Ru7Co3 (#187) was studied in r2SCAN (remark: doubtful), where its net magnetization equals 0.51 μB/atom.

Within r²SCAN+D3(BJ)-ATM, hexachlorobenzene (C6Cl6) ((100) biaxial strain, ε = +1%) is found to have a theoretical energy band gap of 3.60 eV.

Within r2SCAN, PdSn (Pnma) (+1.5% uniaxial strain along [100], other dimensions held) is found to have a density of states within about 0.2 eV of the Fermi energy of 0.235 states/eV per atom, a ΔE vs. the undeformed cell of 2.100 meV atom⁻¹ and a σ (uniaxial, tension positive) of 2.251 GPa.

PbSnO3 (#227) was studied in N12, where its optical reflectivity at a wavelength of 589 nm equals 17.37 %, its optical constant n at 589 nm equals 2.261, its k at 589 nm equals 0.558, its optical constant n at 193 nm equals 2.043 and its k at 193 nm equals 1.036.

ScRuIn5 (#123) was studied in PET-OMat-S (machine-learned potential), where its isotropic shear modulus μ (Hill approximation) equals 30.33 GPa, its Hill Young's modulus EH equals 80.03 GPa, its C11 equals 121.4 GPa, its C12 equals 46.48 GPa, its C13 equals 56.58 GPa and its C33 equals 103.2 GPa.

In4AlP3Bi2 (#119) was studied in r²SCANh, where its theoretical energy band gap equals 0.15 eV.

Within PBEsol, Sc2Ru6B (Fm-3m) is found to have an atomic volume of 13.9 Å3/atom.

Cs3RbCl4 (#229) was studied in PET-MAD-S 1.6 (machine-learned potential), where its bulk modulus K equals 17 GPa.

TlAuSe (#129) was studied in BEEF-vdW (remark: doubtful: it relaxed to a cell whose proportions differ from the given one's by over 8%; without LO-TO splitting), where its top zone-centre optical mode equals 122 1/cm.

Within r2SCAN, GaAl3As2P2 (#6) (under uniaxial strain of -4.5% in the [010] direction) is found to have an atomic volume of 21.0 Å3/atom.

SnGeS3 (#162) was studied in HSE06 (remark: doubtful: it includes the strain energy of another functional's geometry), where its ΔEf equals -0.24 eV per atom.

Within DD-RSH-CAM, Sr2Y2O5 (#123) is found to have a theoretical minimum direct band gap of 5.140 eV and a median optical transition energy of 10.81 eV.

In experiments on unstrained Y2Si2O7 (phase not stated), the refractive index is 1.744 (at 589 nm, greatest principal value). Within HSE06+BSE, Y2Si2O7 (#12) (cell parameters taken from La2Si2O7) is found to have an EB of the lowest-lying direct exciton of 0.923 eV and a refractive index at 589 nm including excitonic effects of 1.806.

scheelite-type LuVO4 (I41/a) (-2.4% biaxial strain in the (110) plane) was studied in r2SCAN, where its ΔE vs. the undeformed cell equals 10.69 meV atom⁻¹ and its direction-averaged in-plane stress σip (positive for tension) equals -5.453 GPa.

MnN2Se2 (P-3m1) (-3% biaxial strain in the (0001) plane) was studied in HSE06, where its net magnetization equals 0.61 μB/atom.

Zr3TaSe8 (#166) was studied in PBEsol, where its theoretical energy band gap equals 0.00 eV.

Within rVV10, C10H8Br2F2N2Pd (#2) (under 0.5 GPa) is found to have an atomic volume of 11.6 Å3/atom.

Ni7GeAs2 (I4/mmm) was studied in SCAN, where its ΔEf equals -0.28 eV per atom.

MgAl (C2/m) was studied in HSE06, where its density of states within about 0.2 eV of the Fermi energy equals 0.343 states/eV per atom.

Within PET-OMAD-S (machine-learned potential), ZnSbAs (#156) ((0001) biaxial strain, ε = -3%) is found to have an atomic volume of 20.5 Å3/atom.

Within PBEsol, Mg2PbZn2Te5 (I-4m2) (on the lattice of Mg2CdZn2Te5) is found to have a theoretical energy band gap of 1.01 eV.

Within r²SCAN+D3(BJ), Hf2TaS5Te (P3m1) (+0.8% biaxial strain in the (0001) plane) is found to have a strain perpendicular to the (0001) plane of -0.411 %.

Within WC, Ca2Co2Cu (#71) is found to have a theoretical energy band gap of 0.00 eV.

Within r2SCAN, MnFeZn4 (Immm) (+1.12% shear strain between [100] and [001]) is found to have a net magnetization of 1.03 μB/atom.

Within PBEsol, Ba2Mg2AsSbF2 (#99) is found to have a C33 of 54.72 GPa, a C44 of 29.94 GPa, a VRH Poisson's ratio of 0.251, a vL (polycrystal) of 4.084 km/s, an isotropic aggregate VS of 2.354 km/s and a ΘD (elastic) of 270.3 K.

Within PBEsol, Zr2V3Cu (#166) is found to have an atomic volume of 15.7 Å3/atom.

Within PET-OMAD-S (machine-learned potential), LiIn2Te3I (#8) (remark: without LO-TO splitting) is found to have a top zone-centre optical mode of 330 1/cm.

Within HSE06+BSE, C6H5N3OSe (#4) (under 6 GPa) is found to have an EB of the lowest-lying direct exciton of 1.365 eV and an optical gap (lowest bright exciton) of 2.297 eV.

Within PBEsol, GeSi5 (#164) (under uniaxial strain of +2% in the [0001] direction) is found to have a theoretical energy band gap of 0.17 eV.

LaOs2Ge2 (#139) (cell parameters taken from PuOs2Ge2) was studied in PBEsol, where its nearest-neighbor distance averaged over all atoms equals 2.580 angstrom and its average nearest-neighbor distance at the 16-coordinate La site equals 3.233 angstrom.

UCoSb (#216) was studied in BEEF-vdW (remark: doubtful), where its C12 equals 47.26 GPa, its C44 equals 29.09 GPa, its max. atomic spin moment ms equals 2.273 μB, its VRH Poisson's ratio equals 0.308, its vL (polycrystal) equals 3.838 km/s and its isotropic aggregate VS equals 2.021 km/s.

Within LDA+U, K3CrO8 (I-42m) is found to have a max. atomic spin moment ms of 1.224 μB.